Computed values

near-interfacial N atom occupying one O site in a stack of SiO2 on the polar planes of 4H-SiC, depth 0.9 Å in a-SiO2 from interface 1, on Si-face 4H-SiC (0001), site with 2 Si bonds by TASK (remark: one site in one model; one charge is only metastable; its rebonding leaves an atom further out short of a bond; the same calculation in HSE06 missed its lab check) => position of the +1/0 charge transition level relative to the valence-band maximum of 4H-SiC -0.72 eV